Pd4Ga3Al [R3] / r²SCAN / field gradient Vzz (Ga) -5.60 ×10²¹ V/m² / field gradient's asymmetry (Ga) 0.18 / quadrupole coupling size (Ga) 23.1 MHz / highest NQR line (Ga) 11.6 MHz / field gradient Vzz (Al) -1.97 ×10²¹ V/m² / field gradient's asymmetry (Al) 0.00
Y4GeSiC [Cmcm] / r²SCAN / field gradient Vzz (C) 1.29 ×10²¹ V/m² / field gradient's asymmetry (C) 0.00